| Formula | Symmetry | Case | Method | Remark | Work function [eV] |
|---|---|---|---|---|---|
| TaMo4S10 | Cm | atomically thin sheet, 1 layer | r2SCAN+D3(BJ) | - | 5.98 |
| Ca2AlSi(010) | Amm2 | 11.1 Å film | LDA | doubtful: the smearing may have much effect on the result | 3.24 |
| Co8Al(110) | I4/mmm | 10.5 Å film | BLYP | - | 3.88 |
| MnNi2 | - | (001) film, about 11 Å thick ({100} on the underlying cubic axes) | r²SCAN | - | 4.55 |
| Mg2Ag3In(10-10) | P-3m1 | 4.1 Å film | HSE06 | - | 3.58 |
| CaPtP(11-20) | P-6m2 | 4.0 Å film | HSE06 | - | 4.15 |
| Pt3Ag2(001) | I4/mmm | 10.1 Å film | HSE06 | - | 4.24 |
| SnTe3 | P4/nmm | (100) surface, 8.8 Å film | HSE06 | doubtful: the cells may differ in a second way, such as a distortion that only some of them made, so their differences needn't come from the stated change | 4.58 |
| Ir5Co(10-10) | P-62m | 8.1 Å film | GGA-PBEsol | not the ground state | 5.12 |
| MnTe2 | P-3m1 | sheet, 3 layers | HSE06 | - | 5.12 |
| NbSnS4 | C2/m | atomically thin sheet, 2 layers | r²SCAN | - | 5.76 |
| Ge2Te3(11-20) | R-3m | 6.1 Å film | WC | - | 4.91 |
| VNiGe(010) | Pnma | 7.2 Å film | r²SCAN | doubtful | 4.50 |
| ScTiCo2 | P4/mmm | (110) surface, 4.2 Å film | rMS-RPBEl | doubtful | 3.59 |
| FeSeO4(100) | Pmn21 | 11.9 Å film | BEEF-vdW | not the ground state | 5.91 |
| TaSn2S4Se2 | C2/m | atomically thin sheet, 1 layer | mBEEF | - | 5.65 |
| HfAgZn | P-6m2 | (11-20) surface, 6.8 Å film | HSE06 | - | 4.46 |
| W2Mo | I4/mmm | (101) surface, 11.9 Å film | LDA | - | 4.38 |
| Ba3MgAg2(110) | P4/mmm | 11.4 Å film | GGA-PBEsol | - | 2.42 |
| ZrW2MoN2 | P4mm | (110) surface, 4.3 Å film | HSE06 | - | 3.92 |
| Ta4Co5 | - | (100) film, about 12 Å thick ({110} on the underlying cubic axes), with Ru for the outermost Co | GGA-PBEsol | - | 4.15 |
| IrPtNi3Al5(110) | P4mm | 8.2 Å film | LDA | - | 4.88 |
| Sn6AsTe3S2 | C2/m | (010) surface, 19.1 Å film | r²SCAN | - | 4.58 |
| Pd8In | - | (110) film, about 12 Å thick ({100} on the underlying cubic axes) | optB88-vdW | - | 5.19 |